Calculations on an O atom (bonded to 3 In and 1 Zn; 2.64 Å from the defect) at an O vacancy (charge +2; the missing O was bonded to 2 In and 1 Ga; nearest metals In at 2.5 Å, In at 2.6 Å, Ga at 2.6 Å, Ga at 3.2 Å and Zn at 3.2 Å) in amorphous InGaZnO4 quenched at 3 K/ps with LAK on r2SCAN geometries (remark: such values missed their lab check; a learned potential made the glass) yield a ¹⁷O NMR quadrupolar coupling parameter C_Q of -3.78 MHz.